Calculated properties

Q: What does r2SCAN give for Cu solute in ditantalum nitride in P-31m, trigonal (element-rich limits at μ_i = μ_i(pure element) or where a vacancy formation energy reaches zero, other compounds neglected) (remark: this method missed its lab check)?
A: The Q (V_Ta mechanism, equilibrium, Ta-rich, from the most stable site) is 5.71 eV and the equilibrium activation energy Q for diffusion via Ta vacancies in the N-rich limit, measured from its lowest-energy site is 4.17 eV.